Simulation summary

With LDA, we obtain for SnCu₂MgSe₄ [P4̄2m] a volume of 23.0 Å³/atom.

Calculations on NiAs-type AlP [P63/mmc] (at 2 GPa) with optB88-vdW yield a density of states within about 0.2 eV of the Fermi level of 0.172 states/eV per atom and a mean Fermi velocity of 5.753 10⁵ m/s.